First-principles data

A Ga atom (with a share of the trapped electrons; neighbours O at 1.86, 1.99 and 2.04 Å; nearest metal Zn at 2.56 Å; 3.43 Å from the defect) at interstitial H (charge -1; as a hydroxyl; nearest metals Ga at 2.4 Å, Ga at 2.4 Å, Ga at 2.7 Å, Zn at 2.8 Å and Ga at 3.1 Å) in amorphous ternary oxide containing gallium and zinc in a mole ratio of 2 to 1 was studied in r²SCAN (remark: not checked against measurements; a learned potential made the glass; metals trap two of the electrons; includes a lasting rearrangement of the glass; without the cell's charged background, about 0.2 eV higher per unit of positive charge; with the core hole its sign may differ), where its initial-state contribution to the Ga 1s binding energy shift from the average over Ga atoms in the defect-free film equals -0.22 eV and its Ga 1s binding energy shift without final-state effects, relative to the same atom in the absence of the defect equals -0.06 eV.